Ru-decorated Σ5 (210)[001] symmetric tilt GB in face-centred cubic Rh, solute coverage 1.24 atoms/nm²; RPBE (remark: the same calculation in r2SCAN missed its lab check); segregation energy from its most stable site in bulk Rh (negative if bound) (most stable site) -0.05 eV